| Crystal | Symmetry | System | Theory | Remark | Result | experiment |
|---|---|---|---|---|---|---|
| perovskite SrTiO$_{3}$ with 4 Sr replaced by Ba and 4 Ti by Hf in a supercell of 8 formula units | - | stress-free SQS, single configuration, sp. gr. Cc, pseudocubic c ≥ b ≥ a | LDA | the same calculation in r2SCAN+rVV10 missed its lab check; the cell is polar, so this may be a frozen ferroelectric's response; omits the quantum motion that keeps real SrTiO3 non-polar | a-axis soft-mode frequency 70 cm^-1; ω$_{soft}$ (E ∥ b) 183 cm^-1; soft-mode frequency along the c axis 183 cm^-1; ratio of the soft-mode dielectric strength to the ionic permittivity along a 0.12; soft-mode fraction of the ionic dielectric constant along b 0.14; fractional soft-mode contribution to ε$_{ion}$ along c 0.14 | - |
| hydroxyl-terminated monoclinic HfO$_{2}$(-111) with 2.3 terminal and 2.3 bridged OH per nm² | - | band of the antisymmetric Si-C stretch of CH3 bonded to Si (mixed with the rock of CH3 bonded to Si; 2 modes per cell) at the reacting site after the step O-H* + SiMe3Cl → O-SiMe3* + HCl, cell covering 1.3 square nanometres | rev-vdW-DF2 | not checked against measurements; the product may have lower forms | infrared band strength per cell for out-of-plane polarisation 0.5 km/mol | - |
| amorphous Ga-Zn-O with Ga:Zn = 5:1 | - | O atom (bonded to 2 Ga and 1 Zn; 3.12 Å from the defect) at interstitial H (charge -1; as H on metal; nearest metals Ga at 1.5 Å, Zn at 2.2 Å, Ga at 2.7 Å, Ga at 3.0 Å and Ga at 3.3 Å) | HSE06 on r2SCAN geometries | such values missed their lab check; a learned potential made the glass; usually not the lowest form at this charge; includes a lasting rearrangement of the glass | C_Q (e²qQ/h) of ¹⁷O 4.87 MHz | - |
| Ir/o-HfO$_{2}$/Ir stack in short circuit ((001)-oriented Pca2_1 film, (111)-oriented metal) | - | 8 cation layers thick, fcc Ir strained to match the film, abrupt interfaces, single domain, polarization referenced to cubic fluorite | PBEsol with a finer k-mesh on r2SCAN+rVV10 geometries | the same calculation in r2SCAN+rVV10 missed its lab check; the electrode is strained by up to 6.4%; includes any change in the interface's bonding | change in electron barrier height on polarisation reversal (pointing away from the electrode minus towards it) -0.30 eV | - |
| Ir | Fm-3m | (320) surface, unreconstructed, vicinal to (110) | LDA on rescaled PBEsol geometries | not checked against measurements | WF 5.27 eV | Ir (fcc, Fm-3m): work function = 5.27 eV |
| Ga7AlAs8 | F-43m | Ru on Al's site, an ordered alloy | HSE06 | - | upper limit of the stable charge-state range 1 e; lowest stable charge state -1 e | - |
| H-covered Ge(001)-2×1 | - | reaction Ga(CH3)3(g) + H* → Ga(CH3)2* + CH4(g) (exchange with a surface group; the two bonds swap partners) at a surface Ge atom, 2.56 nm² cell | transition-state theory on HSE06-D3(BJ)//r2SCAN+rVV10 | not checked against measurements | log10 of the reaction rate per free site in s⁻¹ from the gas at 1 Torr and 300 °C -2.7; log10 of the reaction rate per free site in s⁻¹ from the gas at 1 Torr and 400 °C -2.1; log10 of the reaction rate per free site in s⁻¹ from the gas at 1 Torr and 500 °C -1.7; common logarithm of the rate constant in s⁻¹ for the adsorbed reactant to cross the barrier at 300 °C 3.9; common logarithm of the rate constant in s⁻¹ for the adsorbed reactant to cross the barrier at 400 °C 5.1; common logarithm of the rate constant in s⁻¹ for the adsorbed reactant to cross the barrier at 500 °C 6.0 | - |
| SiH$_{4}$* → SiH$_{3}$* + H* on tetragonal MoSi$_{2}$(112), Si-terminated, 4.0 PF$_{3}$ nm⁻² precoverage | - | 1.24 nm² of surface per periodic cell | RPBE//rev-vdW-DF2 | the surface itself rearranges; the layer rearranges into a lower form than its reference; an adsorbed state may be short-lived; the layer has a lower arrangement that the search missed; counts from the reactant's rearranged layer; the top may be too high, as its layer is in a higher form than the reactant's; the search may have missed a lower arrangement of the layer | forward activation barrier from the adsorbed reactant 1.04 eV | - |
| orthorhombic Si$_{2}$CN$_{4}$ (silicon carbodiimide nitride) | Aea2 | Ru incorporated on the C sublattice | DD-RSH-CAM | - | emission linewidth at 300 K for hole capture by the -1 charge state 0.88 eV | - |
| protonolysis reaction GeH$_{2}$I$_{2}$(g) + HI(g) → GeHI$_{3}$(g) + H$_{2}$(g) | - | - | transition-state theory with Eckart tunneling on CCSD(T)//ωB97X-D3(BJ) | the same calculation in ωB97M-V missed its lab check on rates; its basis overbinds saddles with such heavy atoms, so the barrier is probably too low | log10 rate constant (cm3 molecule-1 s-1, 100 °C, high-P limit) -36.8; log10 rate constant (cm3 molecule-1 s-1, 200 °C, high-P limit) -31.7; log10 rate constant (cm3 molecule-1 s-1, 300 °C, high-P limit) -28.4; log10 rate constant (cm3 molecule-1 s-1, 400 °C, high-P limit) -26.1 | - |
| saddle point for the gas-phase Mo(CH$_{3}$O)Cl$_{3}$ + CH$_{3}$OH → Mo(CH$_{3}$O)$_{2}$Cl$_{2}$ + HCl protonolysis reaction | - | triplet channel | ωB97X-D3(BJ) | - | magnitude of the imaginary vibrational frequency 597 cm^-1; Σq_Hirshfeld (atoms of reactant 1) -0.04 e; integrated spin density on the atoms of reactant 1 1.96 | - |
| reaction Co(EtCp)2* → Co(EtCp)* + (EtCp)* on Si-terminated CoSi2(111) precovered with 8.1 H per nm² | - | 1.49 nm² of surface per periodic cell | harmonic transition-state theory on rev-vdW-DF2 | this method missed its lab check on clean surfaces' barriers; the layer has a lower arrangement that the search missed; the saddle is mainly another motion than the bond's breaking; may be too fast, as any rise to the separated fragments isn't counted | log₁₀ of the forward rate constant k$_{f}$ (s⁻¹) at 200 °C -1.9; log₁₀ of the forward rate constant k$_{f}$ (s⁻¹) at 300 °C 0.9; log₁₀ of the forward rate constant k$_{f}$ (s⁻¹) at 400 °C 2.9 | - |
| bixbyite indium(III) oxide | Ia-3 | C incorporated on the O sublattice, total spin moment of 0 μB in the +6 charge state and 1 μB in the +5 charge state | DD-r2SCAN | it has rearranged away from the named sites; one charge is never the lowest (negative U); an unsure charge correction; the host also self-traps holes; such values missed their lab check | vertical optical emission energy, defect to valence band, charge +5 before capture 1.11 eV | - |
| (0001) surface of GaN with three quarters of the topmost gallium atoms capped by OH and the remainder by H$_{2}$O | - | etch step *Ga + *OH + HF(g) + H2O(g) → *Ga-F + H2O(g) + H2O(g) (HF turning OH into H2O, with H2O as the proton's relay), simulation cell with a 1.05 nm² cross-section parallel to the surface | rev-vdW-DF2//r2SCAN+rVV10 | not checked against measurements; a barrierless path may exist; a lower path may exist; the polar slab has an unscreened field; the surface is metastable, as it has a lower form | relative energy of the transition state, with the separated reactants as zero -0.76 eV | - |
| cyclo[C(CH$_{2}$CH$_{3}$)(SiCl$_{2}$)CHCHCHCH](ads) → EtCp(ads) + SiCl$_{2}$(ads) on NiSi(010) with Ni/Si termination (b < a < c setting) | - | - | rev-vdW-DF2 | not checked against measurements | surface reaction energy ΔE, each adsorbate in its own cell -0.28 eV | - |
| diamond (carbon) | - | Si-vacancy complex (Va$_{C}$–Si$_{C}$), -1 charge state, S = 1/2, approximate C2h symmetry | DD-PBE0 on HSE06 geometries | - | N↑ − N↓ summed over all C atoms 0.98 electrons; N↑ − N↓ summed over all Si atoms 0.02 electrons | - |